Calculated properties

compound	space group	system	method	remark	surface energy σ [J m⁻²]
TaMo4	Fmmm	(010) surface, 4.5 Å film	GGA-PBE	doubtful: it includes the strain energy of another functional's geometry	2.69
monoclinic MoWSi4	C2/m	(1 1 0) slab, 6.0 Å thick film	MACE-MPA-0 (machine-learned potential)	-	2.23
orthorhombic FeTeS	Pmn21	(1 0 0) slab, 3.6 Å thick film	GGA-PBEsol	doubtful	0.87
ferroelectric lithium niobate	-	(11-20) slab, 10.4 Å thick film	MACE-MPA-0+D3(BJ) (machine-learned potential)	-	1.30
orthorhombic Ni3FeB2	Fmm2	(1 1 0) slab, 7.2 Å thick film	GGA-PBEsol	not the ground state	2.76
monoclinic NiCoGeSi	P21/m	(0 1 0) slab, 9.8 Å thick film	GGA-PBEsol	-	2.04
merenskyite (palladium ditelluride)	-	(10-10) slab, 14.1 Å thick film	CHGNet 0.3.0 (machine-learned potential)	-	0.16
MgAgAs-type PbAuY	-	(1 1 0) slab, 7.1 Å thick film	GGA-PBE	-	1.03
trigonal GaInN2	P3m1	(11-20) slab, 10.1 Å thick film	PET-MAD-S 1.6 (machine-learned potential)	-	1.39
rhombohedral In5As3Sb2	R3m	(11-20) slab, 6.6 Å thick film	PBE+D3(BJ)	doubtful: it includes the strain energy of another functional's geometry	0.58
tetragonal VTi2N3	I4/mmm	(0 0 1) slab, 6.3 Å thick film	GGA-PBEsol	-	1.22
rhombohedral GaInPAs	R3m	(11-20) slab, 6.2 Å thick film	PET-MAD-S 1.6 (machine-learned potential)	-	0.73
Ni3Sn	P63/mmc	(0001) surface, 6.3 Å film	GGA-PBEsol	-	1.69
LaScTe	P4/nmm	(100) surface, 4.4 Å film	GGA-PBE	-	0.86
hexagonal Sn2Mo	P6222	(0001) slab, 12.3 Å thick film	PET-MAD-S 1.6+D3(BJ) (machine-learned potential)	-	1.36
orthorhombic Hf2CSi	Pmn21	(1 0 0) slab, 9.6 Å thick film	GGA-PBEsol	-	2.23
Ga3As2Sb	C2	(100) surface, 6.2 Å film	GGA-PBEsol	-	0.65
orthorhombic germanium diselenide	Fdd2	(1 0 0) slab, 9.8 Å thick film	GGA-PBE	-	0.25
orthorhombic Cu2AgPt	Pmm2	(1 1 0) slab, 8.8 Å thick film	DFT-LDA	doubtful: it includes the strain energy of another functional's geometry	1.80
trigonal GaAgSeTe	P3m1	(11-20) slab, 3.8 Å thick film	GGA-PBEsol	-	-0.06
wolframite indium tantalate	-	(0 0 1) slab, 5.2 Å thick film	GGA-PBEsol	-	1.31
TiP-type ZrAs	P63/mmc	(11-20) surface, 7.6 Å film	DFT-LDA	doubtful: it includes the strain energy of another functional's geometry	1.71
B20 iron monosilicide	-	(0 0 1) slab, 6.6 Å thick film	MACE-MPA-0 (machine-learned potential)	-	2.13
marcasite-type iron diselenide	Pnnm	(0 1 0) slab, 11.6 Å thick film	r2SCAN+rVV10	doubtful: it includes the strain energy of another functional's geometry	1.35